At the RPBE level, Co segregant at the Σ11 (113)[1-10] STGB in fcc Ir (area per solute atom of 0.86 nm²) (remark: only its sign in r2SCAN was checked against measurements) shows a Rice-Wang ΔW_sep per solute, most favorable free-surface site on either side of the fracture (< 0 embrittling) of -0.08 eV.
At the r²SCAN level, interstitial B at the coincidence interface of tetragonal MoSi2(110) with N-terminated TiN(111) (one solute atom per 0.71 nm², matched at 4:9 surface cells, rotated by 0.1°, TiN strained by 0.9% and 0.6%) (remark: this method missed its lab check; an idealized interface, with no sites tried inside the TiN; the fracture surfaces are metastable) shows a Δ(2γ_int) per solute atom in the Rice-Wang model, solute on the MoSi2 fracture surface (negative = embrittling) of 0.66 eV and a change in interfacial work of separation ΔW_sep per area, solute on the MoSi2 side after fracture of 0.15 J m⁻².
According to r²SCAN, C solute at the Σ3 (111)[1-10] STGB in fcc Rh (area per solute atom of 0.75 nm²) (remark: only its sign was checked against measurements; the host has moments that may be an artifact) has a Rice-Wang strengthening energy per solute atom (positive = strengthening, negative = embrittling), solute left at its as-cleaved site of -0.37 eV and a change in work of separation per unit area (solute left in its as-cleaved position) of -0.08 J m⁻².
At the r²SCAN level, Sb incorporated on the Si sublattice where Si-terminated CoSi2(111) meets β-Si3N4(0001) in a coincidence lattice (one impurity atom per 0.49 nm², near-coincidence match of 4:1 surface cells, in-plane rotation 0°, misfit accommodated by straining Si3N4 -1.2% and -1.2%) (remark: this method missed its lab check; an idealized interface, with no sites tried inside the Si3N4; the fracture surfaces are metastable) shows a Δ(2γ_int) per solute atom in the Rice-Wang model, solute on the CoSi2 fracture surface (negative = embrittling) of -2.18 eV and a change in interfacial work of separation ΔW_sep per area, solute on the CoSi2 side after fracture of -0.71 J m⁻².
At the r²SCAN level, Sn at the (10-11)[1-210] symmetric tilt grain boundary in hcp Ru (one solute atom per 0.66 nm²) (remark: only its sign was checked against measurements) shows a Rice-Wang ΔW_sep per solute, most favorable free-surface site on either side of the fracture (< 0 embrittling) of -2.46 eV and a solute-induced change in work of separation, with the solute at its most stable site on either fracture surface of -0.60 J m⁻².
At the GGA-PBEsol level, N at the Σ3 (110) twist grain boundary in bcc Mo (one solute atom per 0.84 nm²) (remark: only its sign in r2SCAN was checked against measurements) shows a Rice-Wang ΔW_sep per solute, most favorable free-surface site on either side of the fracture (< 0 embrittling) of -0.98 eV.
At the RPBE level, interstitial C at the coincidence interface of C54 TiSi2(001) with Ru(0001) (one solute atom per 0.79 nm², matched at 1:3 surface cells, rotated by 29.9°, Ru strained by 2% and 1.4%, with a the shortest axis and c the longest) (remark: the same calculation in r2SCAN missed its lab check; an idealized interface, with no sites tried inside the Ru; the conductor would break within itself first) shows a Δ(2γ_int) per solute atom in the Rice-Wang model, solute on the TiSi2 fracture surface (negative = embrittling) of -1.56 eV.
At the r²SCAN level, zirconium at a Σ = 17 (410)[001] symmetrical tilt boundary in an fcc copper bicrystal (area per solute atom of 0.79 nm²) (remark: only its sign was checked against measurements) shows a Rice-Wang ΔW_sep per solute, most favorable free-surface site on either side of the fracture (< 0 embrittling) of 1.25 eV and a solute-induced change in work of separation, with the solute at its most stable site on either fracture surface of 0.25 J m⁻².
At the RPBE level, Cu-for-Al substitution at the coincidence-site-lattice interface of Al3Sc(111) with O-terminated α-quartz SiO2(0001) (one impurity atom per 0.87 nm², near-coincidence match of 3:4 surface cells, in-plane rotation 30°, misfit accommodated by straining SiO2 1.7% and 1.7%) (remark: the same calculation in r2SCAN missed its lab check; an idealized interface, with no sites tried inside the SiO2; the partner has distorted; a lower structure may exist; the conductor would break within itself first; the fracture surfaces are metastable; the bare oxygen-rich face may have a lower form) shows a Δ(2γ_int) per solute atom in the Rice-Wang model, solute on the Al3Sc fracture surface (negative = embrittling) of 0.80 eV.
According to r²SCAN, Si substituting for Al at the Σ9 (221)[1-10] symmetric tilt grain boundary in CsCl-type RuAl (one solute atom per 0.80 nm²) (remark: not checked against measurements) has a Rice-Wang strengthening energy per solute atom (positive = strengthening, negative = embrittling), solute left at its as-cleaved site of 0.27 eV, a change in work of separation per unit area (solute left in its as-cleaved position) of 0.05 J m⁻² and a surface segregation energy from a substitutional site in bulk RuAl, solute left at its as-cleaved site (negative if bound) of -0.05 eV.
At the GGA-PBEsol level, F at the W/TiN coincidence phase boundary, (110) plane of W against the N-terminated (111) plane of TiN (one impurity atom per 0.99 nm², near-coincidence match of 14:13 surface cells, in-plane rotation 0.8°, misfit accommodated by straining TiN 0.8% and -2.2%) (remark: the same calculation in r2SCAN missed its lab check; an idealized interface, with no sites tried inside the TiN) shows a Δ(2γ_int) per solute atom in the Rice-Wang model, solute on the TiN fracture surface (negative = embrittling) of -2.32 eV.
According to r²SCAN, Ru at the coincidence interface of Cu(111) with β-Si3N4(0001) (one solute atom per 0.50 nm², matched at 9:1 surface cells, rotated by 0°, Si3N4 strained by -0.3% and -0.3%) (remark: this method missed its lab check; an idealized interface, with no sites tried inside the Si3N4; the conductor would break within itself first; the fracture surfaces are metastable) has an effect of solute on work of separation, per solute atom, Rice-Wang (positive = cohesion-enhancing, negative = embrittling), Cu-side fracture surface carrying the solute of 0.53 eV and a change in work of separation per unit area (solute on the Cu fracture surface) of 0.17 J m⁻².
According to RPBE, Bi at the coincidence interface of Cu(111) with N-terminated WC-type TaN(0001) (one solute atom per 0.66 nm², matched at 4:3 surface cells, rotated by 30°, TaN strained by -0.6% and -0.6%) (remark: the same calculation in r2SCAN missed its lab check; an idealized interface, with no sites tried inside the TaN; the fracture surfaces are metastable) has an effect of solute on work of separation, per solute atom, Rice-Wang (positive = cohesion-enhancing, negative = embrittling), Cu-side fracture surface carrying the solute of -2.21 eV.
At the GGA-PBEsol level, oxygen segregated at the Cu(001)∥TiN(001) coincidence interface (one impurity atom per 0.83 nm², near-coincidence match of 13:9 surface cells, in-plane rotation 33.7°, misfit accommodated by straining TiN 1.5% and 1.5%) (remark: the same calculation in r2SCAN missed its lab check; an idealized interface, with no sites tried inside the TiN) shows a Δ(2γ_int) per solute atom in the Rice-Wang model, solute on the TiN fracture surface (negative = embrittling) of -1.73 eV.
According to RPBE, interstitial B at a Σ11 (113)[1-10] symmetric tilt grain boundary in C1-structured CoSi2 (area per solute atom of 0.94 nm²) (remark: not checked against measurements; the fracture surfaces are metastable) has a Rice-Wang ΔW_sep per solute, most favorable free-surface site on either side of the fracture (< 0 embrittling) of -0.40 eV.
According to GGA-PBEsol, Si at the coincidence interface of Rh(111) with Ti-terminated TiN(111) (one solute atom per 1.00 nm², matched at 16:13 surface cells, rotated by 13.9°, TiN strained by -0.4% and -0.4%) (remark: the same calculation in r2SCAN missed its lab check; an idealized interface, with no sites tried inside the TiN; the conductor would break within itself first) has an effect of solute on work of separation, per solute atom, Rice-Wang (positive = cohesion-enhancing, negative = embrittling), Rh-side fracture surface carrying the solute of -0.63 eV.
At the RPBE+D4 level, Mo at the CSL interface of Ru(0001) with two graphene layers (one solute atom per 0.82 nm², matched at 13:16 surface cells, rotated by 13.9°, graphene strained by -1% and -1%) (remark: the same calculation in r2SCAN missed its lab check; an idealized interface, with no sites tried inside the graphene) shows a Rice-Wang strengthening energy η per solute atom (η < 0 for embrittlement, solute on the graphene side after separation) of 7.25 eV.
At the RPBE level, Cl substituting for Si at the (211) twin boundary in C11b MoSi2 (area per solute atom of 0.85 nm²) (remark: not checked against measurements) shows a Rice-Wang ΔW_sep per solute, most favorable free-surface site on either side of the fracture (< 0 embrittling) of -3.51 eV.
According to RPBE, P at the Ir(111)/TaN(0001) coincidence interface with Ta-terminated WC-type TaN (one impurity atom per 1.02 nm², near-coincidence match of 16:13 surface cells, in-plane rotation 13.9°, misfit accommodated by straining TaN 2.7% and 2.7%) (remark: the same calculation in r2SCAN missed its lab check; an idealized interface, with no sites tried inside the TaN; the conductor would break within itself first) has a Δ(2γ_int) per solute atom in the Rice-Wang model, solute on the TaN fracture surface (negative = embrittling) of -2.82 eV.
At the rev-vdW-DF2 level, interstitial N at the coincidence interface of Si-terminated CoSi2(111) with two sheets of graphene (one solute atom per 1.10 nm², matched at 3:7 surface cells, rotated by 10.9°, graphene strained by 0.1% and 0.1%) (remark: the same calculation in r2SCAN missed its lab check; an idealized interface, with no sites tried inside the graphene) shows a Δ(2γ_int) per solute atom in the Rice-Wang model, solute on the CoSi2 fracture surface (negative = embrittling) of 0.01 eV.
According to r²SCAN, an interstitial N atom at the Ru(0001)/CoSi2(111) coincidence interface with Si termination on the CoSi2 side (one impurity atom per 0.86 nm², near-coincidence match of 7:13 surface cells, in-plane rotation 5.2°, misfit accommodated by straining the ruthenium 2% and 2%) (remark: this method missed its lab check; an idealized interface, with no sites tried inside the Ru; the conductor would break within itself first) has a Δ(2γ_int) per solute atom in the Rice-Wang model, solute on the CoSi2 fracture surface (negative = embrittling) of -0.31 eV and a change in interfacial work of separation ΔW_sep per area, solute on the CoSi2 side after fracture of -0.06 J m⁻².
At the r²SCAN level, Ru_Si at the (110) twin boundary of MnP-type NiSi (area per solute atom of 0.68 nm²) (remark: not checked against measurements; a lower, rearranged form isn't counted; the fracture surfaces are metastable) shows a Rice-Wang strengthening energy per solute atom (positive = strengthening, negative = embrittling), solute left at its as-cleaved site of -0.48 eV, a change in work of separation per unit area (solute left in its as-cleaved position) of -0.11 J m⁻² and a surface segregation energy from a substitutional site in bulk NiSi, solute left at its as-cleaved site (negative if bound) of -1.68 eV.
At the GGA-PBEsol level, Cu at the Mo/TiN coincidence phase boundary, (110) plane of Mo against the N-terminated (111) plane of TiN (one impurity atom per 0.98 nm², near-coincidence match of 14:13 surface cells, in-plane rotation 0.8°, misfit accommodated by straining TiN 0.2% and -2.7%) (remark: the same calculation in r2SCAN missed its lab check; an idealized interface, with no sites tried inside the TiN; the fracture surfaces are metastable) shows an effect of solute on work of separation, per solute atom, Rice-Wang (positive = cohesion-enhancing, negative = embrittling), Mo-side fracture surface carrying the solute of -1.08 eV.
At the GGA-PBEsol level, substitutional Mo on the Al site at the Σ3 (111)[1-10] symmetric tilt grain boundary of CsCl-type NiAl (area per solute atom of 0.57 nm²) (remark: not checked against measurements) shows a Rice-Wang strengthening energy per solute atom (positive = strengthening, negative = embrittling), solute left at its as-cleaved site of 1.46 eV.
According to r²SCAN, copper segregated at the Ru(0001)∥Si-terminated 3C-SiC(111) coincidence interface (one impurity atom per 0.76 nm², near-coincidence match of 4:3 surface cells, in-plane rotation 30°, misfit accommodated by straining SiC 1.4% and 1.4%) (remark: this method missed its lab check; an idealized interface, with no sites tried inside the SiC; includes a transfer of charge that parted faces wouldn't have) has a Δ(2γ_int) per solute atom in the Rice-Wang model, solute on the SiC fracture surface (negative = embrittling) of 0.18 eV and a change in interfacial work of separation ΔW_sep per area, solute on the SiC side after fracture of 0.04 J m⁻².
At the GGA-PBEsol level, P substituting for Al at the metastable form of the coincidence interface of IrAl(110) with O-terminated α-quartz SiO2(0001) (one impurity atom per 1.27 nm², near-coincidence match of 10:6 surface cells, in-plane rotation 0°, misfit accommodated by straining SiO2 1.4% and -0.6%) (remark: the same calculation in r2SCAN missed its lab check; an idealized interface, with no sites tried inside the SiO2; the partner has distorted; the clean interface may be only metastable; the conductor would break within itself first; the fracture surfaces are metastable; the bare oxygen-rich face may have a lower form) shows a Δ(2γ_int) per solute atom in the Rice-Wang model, solute on the IrAl fracture surface (negative = embrittling) of -1.85 eV.
According to RPBE, Si at the coincidence interface of Ru(0001) with bcc Ta(110) (one solute atom per 0.76 nm², matched at 6:5 surface cells, rotated by 19.5°, Ta strained by 0.2% and -1.8%) (remark: the same calculation in r2SCAN missed its lab check; an idealized interface, with no sites tried inside the Ta; the conductor would break within itself first) has an effect of solute on work of separation, per solute atom, Rice-Wang (positive = cohesion-enhancing, negative = embrittling), Ru-side fracture surface carrying the solute of -0.63 eV.
At the GGA-PBEsol level, interstitial H at the Σ5 (310)[001] symmetric tilt grain boundary in θ-CuAl2 (one solute atom per 0.91 nm²) (remark: not checked against measurements) shows a Rice-Wang strengthening energy per solute atom (positive = strengthening, negative = embrittling), solute left at its as-cleaved site of -0.48 eV.
At the RPBE level, silicon atom in place of scandium at the Σ5 [001](210) symmetric tilt grain boundary in L12 Al3Sc (area per solute atom of 1.12 nm²) (remark: not checked against measurements) shows a Rice-Wang strengthening energy per solute atom (positive = strengthening, negative = embrittling), solute left at its as-cleaved site of -0.26 eV.
At the GGA-PBEsol level, Sc at the Al(111)/TiN(111) coincidence interface with Ti-terminated TiN (one impurity atom per 0.90 nm², near-coincidence match of 13:12 surface cells, in-plane rotation 16.1°, misfit accommodated by straining TiN -1.7% and -1.7%) (remark: the same calculation in r2SCAN missed its lab check; an idealized interface, with no sites tried inside the TiN; the fracture surfaces are metastable; the conductor would break within itself first) shows an effect of solute on work of separation, per solute atom, Rice-Wang (positive = cohesion-enhancing, negative = embrittling), Al-side fracture surface carrying the solute of -0.35 eV.
According to r²SCAN, carbon at the coincidence-lattice interface between Rh(111) and the N-terminated (000-1) face of wurtzite-structure AlN (one impurity atom per 0.75 nm², near-coincidence match of 4:3 surface cells, in-plane rotation 30°, misfit accommodated by straining AlN -0.1% and -0.1%) (remark: this method missed its lab check; an idealized interface, with no sites tried inside the AlN) has an effect of solute on work of separation, per solute atom, Rice-Wang (positive = cohesion-enhancing, negative = embrittling), Rh-side fracture surface carrying the solute of -0.32 eV and a change in work of separation per unit area (solute on the Rh fracture surface) of -0.07 J m⁻².
At the RPBE level, substitutional Cl on Al sites at the RuAl(110)/3C-SiC(111) interface (Si-terminated SiC) (one impurity atom per 1.64 nm², near-coincidence match of 13:20 surface cells, in-plane rotation 16.1°, misfit accommodated by straining SiC 0.8% and -1.3%) (remark: the same calculation in r2SCAN missed its lab check; an idealized interface, with no sites tried inside the SiC; includes a transfer of charge that parted faces wouldn't have) shows a Δ(2γ_int) per solute atom in the Rice-Wang model, solute on the SiC fracture surface (negative = embrittling) of -2.16 eV.